With HSE06 on r2SCAN+rVV10 geometries, we obtain for antipolar orthorhombic (Pbca) HfO2 with Ba on 3.12% of the cation sites and compensating vacancies on 1.56% of the O sites (clamped to the polar phase's (001) plane at +1% biaxial strain, in its own lowest orientation, one quasi-random Hf31BaO63 cell) (remark: not checked against measurements) a shift of the highest occupied level from its position in the polar Pca2_1 film, using anion alignment of -0.06 eV and an anion-aligned conduction band edge, with the polar Pca21 film's conduction band edge as zero of 0.23 eV.
With HSE06 on r2SCAN+rVV10 geometries, we obtain for orthorhombic antipolar Hf0.5Zr0.5O2 (space group No. 61, Pbca) containing titanium on 6.25% of its cation sites (coherent with the (111) plane of the polar phase at +2% biaxial strain, in its own most stable orientation, one SQS supercell (Hf15Zr15Ti2O64)) (remark: not checked against measurements) a shift of the highest occupied level from its position in the polar Pca2_1 film, using anion alignment of -0.03 eV and an anion-aligned conduction band edge, with the polar Pca21 film's conduction band edge as zero of -0.19 eV.
With HSE06 on r2SCAN+rVV10 geometries, we obtain for polar orthorhombic (Pca21) HfO2 with Si on 6.25% of the cation sites (clamped to the polar phase's (001) plane at 0% biaxial strain, in its own lowest orientation, one quasi-random Hf30Si2O64 cell) (remark: not checked against measurements) a shift of the highest occupied level from its position in the polar Pca2_1 film, using anion alignment of 0.00 eV and an anion-aligned conduction band edge, with the polar Pca21 film's conduction band edge as zero of 0.00 eV.
Calculations on antipolar orthorhombic (Pbca) Hf0.5Zr0.5O2 doped with 6.25 cat.% La, charge-compensated by oxygen vacancies on 1.56% of the O sites (coherent with the (001) plane of the polar phase at +2% biaxial strain, in its own most stable orientation, one SQS supercell (Hf15Zr15La2O63)) with HSE06 on r2SCAN+rVV10 geometries (remark: not checked against measurements) yield a shift of the highest occupied level from its position in the polar Pca2_1 film, using anion alignment of -0.02 eV and an anion-aligned conduction band edge, with the polar Pca21 film's conduction band edge as zero of 0.25 eV.
With HSE06 on r2SCAN+rVV10 geometries, we obtain for orthorhombic antipolar HfO2 (space group No. 61, Pbca) containing titanium on 6.25% of its cation sites (coherent with the (111) plane of the polar phase at +1% biaxial strain, in its own most stable orientation, one SQS supercell (Hf30Ti2O64)) (remark: not checked against measurements) a shift of the highest occupied level from its position in the polar Pca2_1 film, using anion alignment of -0.08 eV and an anion-aligned conduction band edge, with the polar Pca21 film's conduction band edge as zero of -0.13 eV.
Calculations on polar orthorhombic (Pca21) ZrO2 with Sr on 3.12% of the cation sites and compensating vacancies on 1.56% of the O sites (clamped to the polar phase's (001) plane at +1% biaxial strain, in its own lowest orientation, one quasi-random Zr31SrO63 cell) with HSE06 on r2SCAN+rVV10 geometries (remark: not checked against measurements) yield a shift of the highest occupied level from its position in the polar Pca2_1 film, using anion alignment of -0.01 eV and an anion-aligned conduction band edge, with the polar Pca21 film's conduction band edge as zero of 0.04 eV.
With HSE06 on r2SCAN+rVV10 geometries, we obtain for monoclinic (P21/c) ZrO2 with Sc on 6.25% of the cation sites and compensating vacancies on 1.56% of the O sites (clamped to the polar phase's (111) plane at +2% biaxial strain, in its own lowest orientation, one quasi-random Zr30Sc2O63 cell) (remark: not checked against measurements) a shift of the highest occupied level from its position in the polar Pca2_1 film, using anion alignment of -0.22 eV and an anion-aligned conduction band edge, with the polar Pca21 film's conduction band edge as zero of -0.21 eV.
Calculations on monoclinic (P21/c) Hf0.5Zr0.5O2 (clamped to the polar phase's (111) plane at -2% biaxial strain, in its own lowest orientation, one quasi-random Hf16Zr16O64 cell) with HSE06 on r2SCAN+rVV10 geometries (remark: not checked against measurements; the monoclinic phase is strongly distorted) yield a shift of the highest occupied level from its position in the polar Pca2_1 film, using anion alignment of -0.14 eV and an anion-aligned conduction band edge, with the polar Pca21 film's conduction band edge as zero of 0.03 eV.